{"formula": "HgZn4S2Te3", "sg": "R3m, #160", "xc": "PET-MAD-S 1.6 (machine-learned potential)", "remark": "without LO-TO splitting", "highest zone-center phonon [cm-1]": 318}
{"formula": "TiTaNb", "sg": "I4mm, #107", "xc": "PBEsol", "remark": "without LO-TO splitting", "highest zone-center phonon [cm-1]": 202}
{"formula": "Fe8Pt", "sg": "I4/mmm, #139", "xc": "PBEsol", "remark": "without LO-TO splitting", "highest zone-center phonon [cm-1]": 316}
{"formula": "ZrCuSn", "sg": "P-6m2, #187", "xc": "PBEsol", "remark": "without LO-TO splitting", "highest zone-center phonon [cm-1]": 224}
{"formula": "Sc2AuGa3", "sg": "P3m1, #156", "xc": "PBEsol", "remark": "without LO-TO splitting", "highest zone-center phonon [cm-1]": 248}
{"formula": "Ca2RuZn6", "sg": "P-3m1, #164", "xc": "PET-OMAD-S (machine-learned potential)", "remark": "without LO-TO splitting", "highest zone-center phonon [cm-1]": 226}
{"formula": "W2Co3Pt4", "sg": "C2/m, #12", "xc": "PBEsol", "remark": "without LO-TO splitting", "highest zone-center phonon [cm-1]": 241}
{"formula": "RaPo", "sg": "Fm-3m, #225", "xc": "PET-MAD-S 1.6 (machine-learned potential)", "remark": "without LO-TO splitting", "highest zone-center phonon [cm-1]": 62}
{"formula": "Mg2ZrTi", "sg": "P4mm, #99", "xc": "EAM (force field)", "remark": "doubtful: it relaxed to a cell whose proportions differ from the given one's by over 8%; without LO-TO splitting", "highest zone-center phonon [cm-1]": 291}
{"formula": "NbW6Mo5", "sg": "Immm, #71", "xc": "PBEsol", "remark": "without LO-TO splitting", "highest zone-center phonon [cm-1]": 273}
{"formula": "SrIn5", "sg": "Cmmm", "xc": "PBEsol", "remark": "without LO-TO splitting", "highest zone-center phonon [cm-1]": 131}
{"formula": "V2HfMoO8", "sg": "Cmm2", "xc": "PBEsol", "remark": "without LO-TO splitting", "highest zone-center phonon [cm-1]": 726}
{"formula": "ZrPtSi", "sg": "P-62m, #189", "xc": "PET-MAD-S 1.6+D3(BJ) (machine-learned potential)", "remark": "without LO-TO splitting", "highest zone-center phonon [cm-1]": 378}
{"formula": "InGa2AlSe6", "sg": "C2/c", "xc": "PBEsol", "remark": "without LO-TO splitting", "highest zone-center phonon [cm-1]": 305}
{"formula": "Pd2NiSn4", "sg": "R-3m, #166", "xc": "MACE-MPA-0 (machine-learned potential)", "remark": "without LO-TO splitting", "highest zone-center phonon [cm-1]": 200}
{"formula": "MgHfNi2Bi2", "sg": "I-42d", "xc": "r²SCAN", "remark": "without LO-TO splitting", "highest zone-center phonon [cm-1]": 234}
{"formula": "MgZrSb", "sg": "I4/mmm, #139", "xc": "PBEsol", "remark": "without LO-TO splitting", "highest zone-center phonon [cm-1]": 245}
{"formula": "LaFeAl4", "sg": "Pmma, #51", "xc": "PBEsol", "remark": "without LO-TO splitting", "highest zone-center phonon [cm-1]": 438}
{"formula": "Ag3ZnIn3", "sg": "P63/mmc, #194", "xc": "PBEsol", "remark": "without LO-TO splitting", "highest zone-center phonon [cm-1]": 185}
{"formula": "SrCu3", "sg": "P63/mmc, #194", "xc": "PBEsol", "remark": "without LO-TO splitting", "highest zone-center phonon [cm-1]": 237}
{"formula": "CdZn3S2Se2", "sg": "Cm, #8", "xc": "PET-OMat-S (machine-learned potential)", "remark": "without LO-TO splitting", "highest zone-center phonon [cm-1]": 298}
{"formula": "CsRb4I5", "sg": "R-3m, #166", "xc": "PET-OMat-S (machine-learned potential)", "remark": "without LO-TO splitting", "highest zone-center phonon [cm-1]": 87}
{"formula": "LaZnSi", "sg": "P63/mmc", "xc": "SevenNet-l3i5 (machine-learned potential)", "remark": "without LO-TO splitting", "highest zone-center phonon [cm-1]": 263}
{"formula": "LiSr2RuO6", "sg": "I4/m, #87", "xc": "SevenNet-l3i5 (machine-learned potential)", "remark": "without LO-TO splitting", "highest zone-center phonon [cm-1]": 695}